Computed values

* rhombohedral silver rhodium fluoride Ag₆RhF₈ in R3̄m: DFT-r2SCAN Ag-site V_zz 3.84 ×10²¹ V/m², EFG asymmetry parameter η at the Ag site 0.16, Rh-site V_zz 0.49 ×10²¹ V/m², EFG asymmetry parameter η at the Rh site 0.00
* triclinic C₁₁H₁₀F₃IN₂O₃S in P1̄: r2SCAN+rVV10 S-site V_zz 3.33 ×10²¹ V/m², EFG asymmetry parameter η at the S site 0.01, absolute value of the nuclear quadrupole coupling constant of sulfur 5.59 MHz, frequency of the uppermost S NQR line 2.79 MHz, I-site V_zz 181 ×10²¹ V/m², EFG asymmetry parameter η at the I site 0.05